Computed values

H2O uptake by the [Ni(C10H13N2O8)]⁻ anion in aqueous solution yielding the [Ni(C10H12N2O8)(H2O)]²⁻ dianion and H⁺ (ligand, in any protonation state: ethylenediaminetetraacetate) was studied in LC-ωPBE-D3(BJ)/SMD//B3LYP-D4 with no outer waters and a literature proton hydration energy (remark: the same calculation in ωB97M-V/SMD missed its lab check; the method's mean absolute error on like measurements is 4.1 log units; a species may have a lower form), where its pKa at 25 °C equals 6.9.
the aqueous equilibrium [Mg(C6H5O7)(H2O)3]⁻ ⇌ [Mg(C6H5O7)(OH)(H2O)2]²⁻ + H⁺ (ligand, in any protonation state: citrate) was studied in ωB97M-V/SMD//B3LYP-D4 with 12 explicit outer waters (remark: this method missed its lab check; the method's mean absolute error on like measurements is 1.6 log units), where its pKa at 25 °C equals 12.9 and its standard Gibbs energy of reaction at 25 °C equals 73.4 kJ/mol.